C₁₁H₁₅Cl₂NO₆ (space group No. 2)
functional: r²SCAN+rVV10 shifted to the HSE06 gap
principal refractive index at 589 nm (axis inclined 38° to c): 1.67
index of refraction at 34° to the a-axis for a wavelength of 589 nm: 1.85
refractive index n at 22° from [010] (λ = 589 nm): 2.17

MnPO4 (space group P-1)
functional: r²SCAN+U
electron effective mass m*: 1.80 m_e

AgRuF₇ (space group No. 14)
functional: r2SCAN
electron effective mass m*: 2.60 m_e

Tl₂ReBr₂Cl₄ (space group No. 139)
functional: r²SCAN+rVV10
Néel point: 26 K
mean-field estimate of the ordering temperature: 48 K
Weiss temperature: -118 K
magnon bandwidth W: 14 meV
maximum spin wave speed c_max: 11 km s⁻¹
slowest spin-wave velocity vsw: 3.0 km s⁻¹

C₁₅H₁₉CoO (space group No. 2)
functional: r²SCAN+rVV10
ΔE_hull: 169 meV per atom
E_coh per atom: 4.73 eV/atom
volumetric mass density: 1.46 g/cm3

LaGeTe₃ (space group No. 14)
functional: r2SCAN
r2SCAN gap without SOC: 1.07 eV

MgWF₆ (space group No. 148)
functional: r²SCAN+U
tungsten 5d occupation number per atom: 3.3
centroid of the occupied W 5d PDOS (E_VBM = 0): -3.95 eV
fluorine 2p occupation number per atom: 5.7
centroid of the occupied F 2p PDOS (E_VBM = 0): -5.10 eV

La₁₂Ga₅Al (space group No. 71)
functional: r2SCAN
mean Bader basin volume V_Bader of La: 31.0 Å³
mean Bader basin volume V_Bader of Ga: 31.4 Å³
mean Bader basin volume V_Bader of Al: 44.4 Å³

Cs₂PtBr₂Cl₂ (space group No. 25)
functional: r²SCAN+rVV10
atomic volume: 38 Å³ per atom

YNi₂In₃ (space group No. 191)
functional: r2SCAN
CIE L*: 75
CIELAB red-green coordinate a*: -4
yellowness (b*): -1
metric chroma C*ab: 4

CaLaFeTiO₆ (space group No. 7)
functional: r²SCAN+U
pressure coefficient of the band gap dE_g/dP: 0.3 meV/GPa
calculated volume deformation potential of the band gap aV: -0.06 eV
calculated direct-gap volume deformation potential aV: -0.18 eV
fractional change in magnetic moment per fractional change in volume: 0.05
bulk modulus: 183 GPa

ordered Cs₀.₅Rb₀.₅GdO₂ (space group No. 187)
functional: r2SCAN
Weiss temperature: -24 K

C₁₀H₁₈MgN₁₂O₆ (space group No. 2)
functional: r²SCAN+rVV10
electron mass 3° off the a-axis: 3.6 m_e
effective mass of electrons at an angle of 9° to the crystallographic b axis: 4.3 m_e

BiGeSbO₆ (space group No. 163)
functional: r2SCAN
in-plane (ab) hole effective mass: 0.80 m_e
effective mass of holes in the c direction: 0.49 m_e

ZnSn₂F₆ (space group No. 14)
functional: r2SCAN
zinc 3d occupation number per atom: 10
centroid of the occupied Zn 3d PDOS (E_VBM = 0): -4.00 eV
tin 5s occupation number per atom: 1.7
centroid of the occupied Sn 5s PDOS (E_VBM = 0): -2.76 eV
tin 5p occupation number per atom: 0.8
centroid of the occupied Sn 5p PDOS (E_VBM = 0): -2.81 eV

AcGaNpO₆ (space group No. 149)
functional: r²SCAN shifted to the HSE06 gap
long-wavelength refractive index: 2.01
electronic contribution to the dielectric constant: 4.04
real refractive index (589 nm): 2.06
long-wavelength refractive-index anisotropy: 0.069
birefringence at 589 nm: 0.077
Abbe no.: 28